Calculated properties

crystal, symmetry, system, theory, remark, result, measured
MnFe2Co, P2/m, -, MACE-MPA-0 (machine-learned potential), -, arithmetic mean of the Voigt and Reuss shear moduli 76.95 GPa; polycrystalline Young's modulus (Hill) 198.5 GPa, -
ordered YSc₀.₅In₁.₅AlN₄, "Pm, monoclinic", -, vdW-DF, doubtful, average electron effective mass 0.26 m_0, -
B1 KH, -, "(001)-oriented surface, 11.2 Å film", r2SCAN+D3(BJ), -, ionisation energy 4.02 eV, -
hcp Au, P63/mmc, "(0001) surface, 17.1 Å film", DFT-r2SCAN, doubtful: it includes the strain energy of another functional's geometry, γ_surf 0.81 J/m2, Au (Fm-3m): mean surface energy = 1.39 J/m² (at the melting point)
C15 Fe₂Lu, "Fd-3m, cubic", "nickel incorporated on the iron sublattice (Ni_Fe), 1 in 16", DFT-PBE, -, density of states within about 0.4 eV of the Fermi energy 0.922 states/eV per atom; electron spin polarization in an energy window around E_F -18.53 %; total magnetization of the cell 25.41 Bohr magnetons; largest on-site spin moment 1.957 Bohr magnetons, -
Ga₆PN₅, "Cm, monoclinic", -, SevenNet-l3i5 (machine-learned potential), -, E_form -0.32 eV atom⁻¹, -
WTaSi₄, -, "(010) surface slab, about 8 Å thick ({001} on the underlying tetragonal axes)", DFT-r2SCAN, doubtful, density of states within about 0.2 eV of the Fermi energy 0.328 states/eV per atom, -
Co₂CaP₂, "I4/mmm, tetragonal", "(100)-oriented surface, 5.7 Å film", DFT-PBEsol, -, density of states within about 0.2 eV of the Fermi energy 0.518 states/eV per atom; largest on-site spin moment 0.000 Bohr magnetons, -
Hf3ZrN4, Pm-3m, -, PET-OMat-S (machine-learned potential), -, mean atomic volume 11.8 A^3/atom, -
V₂Ta, "I4₁/amd, tetragonal", under -1.5% of biaxial strain in the (001) plane, DFT-PBEsol, -, lattice parameter along the a axis 4.908 Å; unit-cell edge length c 7.217 Å, -
HfZr4CN4, R3m, -, MACE-MPA-0 (machine-learned potential), -, E_form -1.62 eV atom⁻¹, -
Ga₆AsP₂Sb₃, "P31m, trigonal", -, DFT (LDA), -, E_form -0.18 eV atom⁻¹, -
AuPt₃, "Pm-3m, cubic", -, DFT-PBE, -, lattice parameter along the a axis 4.011 Å; mass density 20.12 g/cc; mean nearest-neighbor separation 2.836 Å; minimum nearest-neighbour distance 2.836 Å, -
ordered Sn₀.₅Si₂Ge₀.₅N₄, "Pm, monoclinic", -, DFT-r2SCAN, -, average electron effective mass 0.45 m_0, -
SnZrSe₄, "P2/m, monoclinic", -, PBE+D3(BJ), -, "lattice parameter along the a axis 5.980 Å; lattice parameter b 3.770 Å; unit-cell edge length c 6.711 Å; mass density 5.776 g/cc; mean nearest-neighbor separation 2.698 Å; ∠(a, c) of the conventional cell 92.16 deg", -
ordered Hf₀.₅Zr₀.₅O₂, "C2/m, monoclinic", "(100)-oriented surface, 17.7 Å film", DFT-PBE, "doubtful: the cells may differ in a second way, such as a distortion that only some of them made, so their differences needn't come from the stated change", mean nearest-neighbor separation 2.069 Å; height difference between the highest and lowest nuclei in the film 16.73 Å; minimum nearest-neighbour distance 2.040 Å, -
BaCsI₃, "Pnma, orthorhombic", "(010)-oriented surface, 7.9 Å film", DFT-PBEsol, -, γ_surf 0.22 J/m2, -
Zn₂As₃I, "C2/c, monoclinic", "(001)-oriented surface, 3.9 Å film", PET-MAD-S 1.6 (machine-learned potential), -, γ_surf 0.35 J/m2, -
WMoSe4, Pmma, "sheet, 4 layers", r2SCAN+rVV10, -, E_vac − E_CBM 4.11 eV, -
Fe3Co, Cmmm, "(010) surface, 5.9 Å film", DFT-PBE, -, calculated bandgap 0.00 eV, -
FeSe, -, "As substituting for Se in a sheet, 12.5% As", DFT-PBEsol, doubtful, density of states within about 0.4 eV of the Fermi energy 0.851 states/eV per atom, -
WN, "P6₃mc, hexagonal", "(10-10)-oriented surface, 5.0 Å film", DFT-r2SCAN, "doubtful: the cells may differ in a second way, such as a distortion that only some of them made, so their differences needn't come from the stated change", mean nearest-neighbor separation 1.905 Å; height difference between the highest and lowest nuclei in the film 3.417 Å; minimum nearest-neighbour distance 1.905 Å, -
Fe₂KAs₂, "I4/mmm, tetragonal", "(101)-oriented surface, 7.1 Å film", AM05, doubtful: it includes the strain energy of another functional's geometry, γ_surf 1.03 J/m2, -
NiSi, "Pmmn, orthorhombic", "(001)-oriented surface, 4.7 Å film", MACE-MPA-0 (machine-learned potential), doubtful, γ_surf 1.80 J/m2, -